DFT results

Crystal	Symmetry	System	Theory	Remark	Result
Ga4Al2SbAs5	P3m1	beryllium-on-aluminum substitution (site 2 of 2), 25% Be	hybrid DFT (HSE06)	-	calculated gap between the highest occupied and lowest unoccupied levels 0.000 eV
SnC	P63mc	neutral missing tin atom (site 1 of 2), 32-atom cell	DFT (PBEsol)	-	calculated gap between the highest occupied and lowest unoccupied levels 0.000 eV
SnSi5C6	P3m1	neutral lithium interstitial, 48-atom cell	PBE+D3(BJ)	-	calculated gap between the highest occupied and lowest unoccupied levels 0.000 eV
WMoS2Se2	P3m1	neutral sulfur-on-molybdenum antisite, 24-atom cell	PBE+D3(BJ)	doubtful: the moment doesn't fit the electron count, so bands are partly filled on this k-mesh	calculated gap between the highest occupied and lowest unoccupied levels 0.000 eV
2H-WSe2	P63/mmc	neutral W vacancy, under +0.5% of biaxial strain in the (0001) plane, 24-atom cell	rev-vdW-DF2	doubtful: the moment doesn't fit the electron count, so bands are partly filled on this k-mesh	calculated gap between the highest occupied and lowest unoccupied levels 0.000 eV
Zr2SSe2Te	P3m1	tantalum-on-zirconium substitution (6-fold site), 1 in 8	DFT (PBE)	doubtful: the moment doesn't fit the electron count, so bands are partly filled on this k-mesh	calculated gap between the highest occupied and lowest unoccupied levels 0.000 eV
Ge3Si4	Cm	neutral Si vacancy (site 6 of 8), 42-atom cell	DFT (r2SCAN)	-	calculated gap between the highest occupied and lowest unoccupied levels 0.000 eV
CuPt-ordered InGaAs2	-	neutral gallium-on-indium antisite, 28-atom cell	DFT (PBEsol)	-	calculated gap between the highest occupied and lowest unoccupied levels 0.000 eV
GeSi11	Cm	neutral missing silicon atom (site 9 of 11), 36-atom cell	DFT (PBE)	-	calculated gap between the highest occupied and lowest unoccupied levels 0.000 eV
Cd2Hg4S3Te3	P3m1	gallium-on-mercury substitution (site 4 of 4), 25% Ga	DFT (PBEsol)	-	calculated gap between the highest occupied and lowest unoccupied levels 0.000 eV
Mg3Hg2ZnS6	P3m1	lithium-on-mercury substitution (site 1 of 2), 1 in 6	r²SCAN+D3(BJ)	-	calculated gap between the highest occupied and lowest unoccupied levels 0.000 eV
WMoSSe3	P3m1	neutral W-on-Se antisite (site 2 of 3), 24-atom cell	DFT (PBE)	-	calculated gap between the highest occupied and lowest unoccupied levels 0.000 eV
BiSb3Se2Te4	R3m	-	revTPSS	-	calculated gap between the highest occupied and lowest unoccupied levels 0.031 eV
CdSnSb2	I-42d	indium-on-tin substitution, under +0.75% of biaxial strain in the (001) plane, 25% In	DFT-LDA	-	calculated gap between the highest occupied and lowest unoccupied levels 0.000 eV
SiGe7	Pmm2	neutral missing germanium atom (site 5 of 5), 32-atom cell	DFT (PBE)	-	calculated gap between the highest occupied and lowest unoccupied levels 0.000 eV
β-Si3N4	P63/m	Ge substituting for N (site 1 of 2), 1 in 16	mBJ	-	calculated gap between the highest occupied and lowest unoccupied levels 0.000 eV
In2Ga6Se5S3	P3m1	neutral indium-on-sulfur antisite (site 2 of 3), 48-atom cell	PBE+D3(BJ)	-	calculated gap between the highest occupied and lowest unoccupied levels 0.000 eV; calculated maximum bandgap in the neighbourhood of the Fermi energy 0.201 eV
Sn3SiGe4	P3m1	antimony-on-germanium substitution (next to 1 Ge and 3 Si), 25% Sb	DFT-LDA	-	calculated gap between the highest occupied and lowest unoccupied levels 0.000 eV
InGa3Se3S	P3m1	lead-on-indium substitution, 1 in 4	vdW-DF	doubtful: the moment doesn't fit the electron count, so bands are partly filled on this k-mesh	calculated gap between the highest occupied and lowest unoccupied levels 0.000 eV
TlAlPAs	R3m	-	optB88-vdW	-	calculated gap between the highest occupied and lowest unoccupied levels 0.000 eV
Pb5SnS3Se3	P1	bromine-on-sulfur substitution (next to 5 Pb and 1 Sn), 1 in 6	DFT (PBE)	-	calculated gap between the highest occupied and lowest unoccupied levels 0.000 eV
W3MoSe8	Pmm2	neutral W vacancy (site 1 of 3), 24-atom cell	DFT-LDA	-	calculated gap between the highest occupied and lowest unoccupied levels 0.000 eV
YAl3O6	R3	germanium-on-aluminum substitution (site 1 of 3), 16.7% Ge	mBJ	-	calculated gap between the highest occupied and lowest unoccupied levels 0.949 eV
LaCu2InO4	C2/m	nitrogen-on-oxygen substitution (2-fold site), under +2% of biaxial strain in the (001) plane (on the ordered crystal's own axes), 6.25% N	HSEsol	-	calculated gap between the highest occupied and lowest unoccupied levels 1.450 eV; total spin moment m_s of the cell 1 Bohr magnetons; maximum spin magnetic moment on a single atom 0.439 Bohr magnetons